Calculated properties

Crystal & Case & Method & Energy relative to the unstrained cell [meV/atom] & Uniaxial stress, positive in tension [GPa] \\
\hline
glaserite-type Cr2NaK3O8 & -3% [0001] uniaxial strain & PBE & 3.417 & -2.123 \\